{"compound": "monoclinic Fe2Co3 intermetallic", "space_group": "C2/m", "method": "DFT (r2SCAN)", "mean Bader basin volume (Fe) [Å³]": 11.0, "mean Bader basin volume (Co) [Å³]": 11.5}
{"compound": "PuBr2Cl4", "space_group": "C2/m", "method": "r2SCAN+rVV10", "mean Bader basin volume (Pu) [Å³]": 18.4, "mean Bader basin volume (Br) [Å³]": 35.9, "mean Bader basin volume (Cl) [Å³]": 30.8}
{"compound": "monoclinic lithium actinium tungsten oxide LiAc2WO6", "space_group": "P21/c", "method": "r2SCAN+U", "mean Bader basin volume (Li) [Å³]": 3.0, "mean Bader basin volume (Ac) [Å³]": 20.4, "mean Bader basin volume (W) [Å³]": 9.2, "mean Bader basin volume (O) [Å³]": 13.2}
{"compound": "orthorhombic Ca5LaZn6 intermetallic", "space_group": "Cmmm", "method": "DFT (r2SCAN)", "mean Bader basin volume (Ca) [Å³]": 15.5, "mean Bader basin volume (La) [Å³]": 25.9, "mean Bader basin volume (Zn) [Å³]": 32.4}